{"compound": "surface reaction BF₃_ads → BF₂_ads + F_ads on single-crystal Ir(100)", "method": "rev-vdW-DF2", "breaking B-F bond distance at the TS [Å]": 2.10, "imaginary frequency of the transition state (magnitude, rigid slab) [cm^-1]": 206, "total net Bader charge of the adsorbed species in the TS geometry [e]": -0.41, "zero-point energy correction to the forward activation energy [eV]": -0.06}
{"compound": "BF* + H* → HF* + B* on Pt(111)", "method": "rev-vdW-DF2", "remark": "the saddle is only one stage's, and another may be higher; DFT didn't follow the whole path", "breaking B-F bond distance at the TS [Å]": 1.64, "transition-state F–H distance for the bond being formed [Å]": 1.04, "imaginary frequency of the transition state (magnitude, rigid slab) [cm^-1]": 182, "total net Bader charge of the adsorbed species in the TS geometry [e]": 0.82, "zero-point energy correction to the forward activation energy [eV]": 0.02}